DFT results

With DFT-r2SCAN, we obtain for NaInS2 (Pmc21) a calculated lowest direct bandgap of 2.12 eV. With DFT-HSE06, we obtain for In4TeSe5 (Pm) a calculated lowest direct bandgap of 1.73 eV. Calculations on rhombohedral Cs₂SrTa₂O₇ (R-3m, #166) with DFT-HSE06 yield a calculated lowest direct bandgap of 5.33 eV. With r2SCAN+D4, we obtain for VO(OH)2 (Amm2) a calculated lowest direct bandgap of 1.39 eV. With DFT-HSE06, we obtain for orthorhombic AlPS₄ (P222, #16) a calculated lowest direct bandgap of 3.86 eV. With DFT-HSE06, we obtain for orthorhombic RbOH·H₂O (Cmc2₁, #36) a calculated lowest direct bandgap of 6.12 eV. With DFT-HSE06, we obtain for CrSb2S4I (C2/m) a calculated lowest direct bandgap of 1.55 eV. Calculations on rhombohedral SnF₄ (R3m, #160) with DFT-HSE06 yield a calculated lowest direct bandgap of 4.70 eV.